La-Ni-Pt compound La3NiPt3 (No. 44)
functional: r²SCAN
electrons per atom (filled shells, Pt 5d): 9.0
band centre from the Fermi level (filled shells, Pt 5d): -3.44 eV

dichromium pentoxide (No. 63)
functional: r2SCAN+U+rVV10
electron mass (along a): 4.5 m_e
electron mass (along c): 36 m_e

iridium diselenide (No. 62)
functional: r²SCAN
formation energy: -0.4 eV/atom

Na2AgSb (sodium silver antimonide) (No. 63)
functional: r2SCAN+rVV10 shifted to the HSE06 gap
refractive index at long wavelengths: 3.28
electronic permittivity: 10.7
refractive index at 589 nm: 4.06
birefringence at long wavelengths: 0.763
birefringence at 589 nm: 1.819
onset of direct absorption at 1 per μm: 1.42 eV

La7Sb (lanthanum antimonide) (No. 225)
functional: r²SCAN
states at Fermi level with spin-orbit coupling: 0.97 per eV per atom

Nb6MoIr (Amm2)
functional: r²SCAN
permittivity at 633 nm (ε1): -9.7
permittivity at 633 nm (ε2): 30

Y2NiCoO6 (yttrium nickel cobalt oxide) (No. 148)
functional: HSE06
calculated band gap: 1.8 eV

CsAgPuCl5 (cesium silver plutonium chloride) (No. 15)
functional: r2SCAN+rVV10
magnetisation: 0.22 T

Y4GaSiN (Cmcm)
functional: r²SCAN
reflectance (450 nm): 39 %
reflectance (550 nm): 42 %
reflectance (633 nm): 49 %
reflectance (650 nm): 50 %

LaY4S6 (lanthanum yttrium sulfide) (No. 63)
functional: HSE06
calculated band gap: 0.0 eV

CuBr2·4H2O (No. 14)
functional: r2SCAN+U+rVV10
mean Bader basin volume (Cu): 11.5 Å³
mean Bader basin volume (O): 16.8 Å³
mean Bader basin volume (H): 1.8 Å³
mean Bader basin volume (Br): 35.9 Å³

C16H8Cl2Cu2N4O2 (No. 2)
functional: r2SCAN+rVV10
elastic constant (C24): 1.9 GPa
elastic constant (C25): -5.4 GPa
elastic constant (C26): 6.4 GPa
elastic constant (C34): 4.7 GPa
elastic constant (C35): -5.2 GPa
elastic constant (C36): -1.8 GPa

Y3Os (Pnma)
functional: r²SCAN
formation energy: -0.2 eV/atom

Gd4B4O11F2 (No. 15)
functional: r²SCAN
formation energy: -3.4 eV/atom

V4GeSiN2 (P-6m2)
functional: r²SCAN
field gradient Vzz (N): 0.18 ×10²¹ V/m²
field gradient's asymmetry (N): 0.00
quadrupole coupling size (N): 0.091 MHz
highest NQR line (N): 0.068 MHz

Mg6MnSe8 (magnesium manganese selenide) (No. 225)
functional: r²SCAN
nearest neighbours (Mn–Se): 2.55 Å
nearest neighbours (Mg–Se): 2.71 Å

Mn-Rh-Ga compound MnRh4Ga3 (No. 47)
functional: r²SCAN
magnetic moment: 0.6 μB/atom

Ba2Rh3PdSn4 (P-4m2)
functional: r²SCAN
mean Bader charge (Ba): 1.27 e
mean Bader charge (Rh): -0.93 e
mean Bader charge (Pd): -0.69 e
mean Bader charge (Sn): 0.23 e

LiScVCl6 (lithium scandium vanadium chloride) (No. 163)
functional: r2SCAN+U
quadrupole coupling size (Sc): 0.661 MHz
highest NQR line (Sc): 0.142 MHz
field gradient Vzz (V): -0.159 ×10²¹ V/m²
field gradient's asymmetry (V): 0.00
quadrupole coupling size (V): 0.200 MHz
highest NQR line (V): 0.043 MHz

Mg-Au-Bi compound MgAu5Bi (No. 123)
functional: r²SCAN
volume: 20 Å³/atom

Ba2Cu2USe5 (C2/m)
functional: r2SCAN+rVV10
bulk over shear modulus: 1.86
longitudinal sound speed: 3.62 km/s
transverse sound speed: 2.03 km/s
mean sound speed: 2.26 km/s
Debye temperature: 227 K
minimum lattice thermal conductivity: 0.49 W/(m K)

La-Zr-Sn compound LaZrSn (No. 139)
functional: r²SCAN
site moments (La): 0.29 μB
site moments (Zr): 0.71 μB
site moments (Sn): -0.06 μB

Mg-Pd-Sn compound MgPd2Sn (No. 123)
functional: r²SCAN
shear modulus: 39.5 GPa
Young's modulus: 107 GPa
Poisson ratio: 0.36
density: 8.80 g/cm³
hydrostatic bulk modulus: 124 GPa
universal anisotropy index: 1.4

Sc4InGeN2 (P-6m2)
functional: r²SCAN
quadrupole coupling size (Ge): 113 MHz
highest NQR line (Ge): 18.8 MHz
field gradient Vzz (N): 0.24 ×10²¹ V/m²
field gradient's asymmetry (N): 0.00
quadrupole coupling size (N): 0.119 MHz
highest NQR line (N): 0.089 MHz

Y-Pt-Al compound Y6Pt2Al (No. 71)
functional: r²SCAN
elastic constant (C11): 112 GPa
elastic constant (C12): 44.0 GPa
elastic constant (C13): 54.6 GPa
elastic constant (C22): 101 GPa
elastic constant (C23): 39.7 GPa
elastic constant (C33): 112 GPa

Sc5Co2Te (scandium cobalt telluride) (No. 140)
functional: r²SCAN
states at Fermi level with spin-orbit coupling: 0.67 per eV per atom

ZnCo3O7 (zinc cobalt oxide) (No. 148)
functional: r2SCAN+U
mean spins with what they induce (Co): 1 μB

MgZr2S4 (magnesium zirconium sulfide) (No. 10)
functional: r²SCAN
colour CIELAB (L*): 47
colour CIELAB (a*): -4
colour CIELAB (b*): -24
colour CIELAB (C*): 25

Ca2GaIrO6 (calcium gallium iridium oxide) (No. 14)
functional: r²SCAN
mean Bader basin volume (Ca): 11.1 Å³
mean Bader basin volume (Ga): 6.8 Å³
mean Bader basin volume (Ir): 11.2 Å³
mean Bader basin volume (O): 12.0 Å³

Rb3Tl2PuO6 (rubidium thallium plutonium oxide) (No. 12)
functional: r²SCAN
nearest neighbours (Pu–O): 1.92 Å
nearest neighbours (Tl–O): 2.56 Å
nearest neighbours (Rb–O): 2.78 Å

Ca2RhTiO6 (calcium rhodium titanium oxide) (No. 14)
functional: r²SCAN
field gradient Vzz (Ca): -2.04 ×10²¹ V/m²
field gradient's asymmetry (Ca): 0.43
quadrupole coupling size (Ca): 2.01 MHz
highest NQR line (Ca): 0.422 MHz
field gradient Vzz (Rh): -2.99 ×10²¹ V/m²
field gradient's asymmetry (Rh): 0.73

SrCa3Pt4 (P4/mmm)
functional: r²SCAN
formation energy: -0.9 eV/atom